First-principles data

We ran DD-PBE0 on HSE06 geometries on the Pd_Ga defect in zinc-blende gallium phosphide (charge 0, spin 3/2, about Td symmetry, nucleus: Ga with 4 P at 2.36 Å, 7.7 Å from the atom with the most spin, mean of 12 alike) (remark: the ground state is unsure) and found that its Voronoi spin population of the atom is 0.005 electrons.

We ran DD-PBE0 on HSE06 geometries on F on O's site next to Zr on Al's site in α-Al2O3 [R-3c] (charge -1, spin 1/2, about C1 symmetry, nucleus: Al with 5 O at 1.81 to 2.06 Å, 2.67 Å from the atom with the most spin) and found that its ²⁷Al C_Q is -9.81 MHz and its Voronoi spin population of the atom is 0.070 electrons.